Simulation summary

* initially bare monoclinic ZrO2(-111), after replacing 0.8 O per nm² by 2 F each, reaction O(surface) + F2(g) → 2 F(surface) + 1/2 O2(g), 1.33 nm² cell: HSE06//r2SCAN+rVV10 (remark: not checked against measurements) average reaction energy from zero to this coverage -5.48 eV
* amorphous In-Ga oxide (In:Ga = 2:1), O atom (neighbours Ga at 1.95 Å (which has 4 O), In at 2.11 Å (5 O), In at 2.21 Å (5 O), In at 2.35 Å (6 O); 2.15 Å from the defect) at an O vacancy (charge +1; the missing O was bonded to 4 In; nearest metals In at 2.1 Å, In at 2.2 Å, In at 2.4 Å, In at 2.5 Å and Ga at 3.4 Å): HSE06 on r2SCAN geometries (remark: not checked against measurements; a learned potential made the glass; it may ionize in a larger cell; this form is never the stable one in HSE06) oxygen-17 isotropic hyperfine coupling (HFC) -79.8 MHz, smallest-magnitude principal value of the ¹⁷O hyperfine tensor -72.4 MHz, intermediate-magnitude principal value of the ¹⁷O hyperfine tensor -73.6 MHz, largest-magnitude ¹⁷O A-tensor principal component -93.3 MHz